Calculated properties

Q: What does PET-OMAD-S (machine-learned potential) give for Sc₂AlN₃ (space group I4/mmm, no. 139)?
A: The B0 is 208 GPa.

Task: estimate the PET-OMat-S (machine-learned potential) result for VMoN₂ (space group Pmm2, no. 25).
Answer: B0 356 GPa

Q: What does optB86b-vdW give for β-LiAl?
A: The B0 is 48 GPa.

Measurements on NaBr (Fm-3m) find a bulk modulus of 19.6 GPa (single crystal, 298 K, from single-crystal elastic constants).
Task: estimate the PBE result for rock salt NaBr (space group Fm3̄m, no. 225).
Answer: B0 20 GPa

Q: What does PET-OMAD-S (machine-learned potential) give for FeSi-type RuSi (space group P213)?
A: The B0 is 203 GPa.

Task: estimate the PBEsol result for MgB₂C₂ (space group P3̄m1, no. 164).
Answer: B0 232 GPa

Q: What does PET-OMAD-S (machine-learned potential) give for defect chalcopyrite CdGa2Te4 (space group I-4)?
A: The B0 is 29 GPa.

Experimentally, ZnS (F-43m) has a bulk modulus of 76 GPa (zincblende).
Q: What does Stillinger-Weber (force field) give for zinc-blende ZnS (space group F-43m)?
A: The B0 is 79 GPa.